Q: What does HSE06+BSE give for monoclinic InMoO<sub>4</sub>F (C2/m) (+3% [001] uniaxial strain)?
A: The energy of the lowest bright exciton is 3.819 eV and the refractive index at 589 nm with excitons is 1.815.

Q: What does DFT (PBEsol) give for rhombohedral V<sub>2</sub>WNb<sub>2</sub> (R-3m) (remark: without LO-TO splitting)?
A: The top optical phonon is 252 cm⁻¹.